Simulation summary

With r²SCAN+rVV10, we obtain for a surface Si atom (bonded to 4 Si; 3.3 Å below the surface's top heavy atom; one of 8 alike) of Si(100)-(2×1) with two Br atoms per dimer, one at each end a shortest Si-Si bond distance of 2.35 Å and a largest bond length d(Si–Si) of 2.37 Å.